r2SCAN+rVV10 predicts that a 6-atom In cluster on W(110), with half a layer of O in threefold hollows (2×1) (lowest heaped or upright form) has a shortest In-In distance in the cluster of 2.96 Å, a nearest-neighbour distance to surface O of 2.30 Å, a cluster net charge from Bader analysis of 1.59 e, a ms of the cluster (Hirshfeld, net) of 0.0 μB and an adhesion energy of the cluster to the support, without cluster relaxation energy (positive = attractive) of 9.08 eV.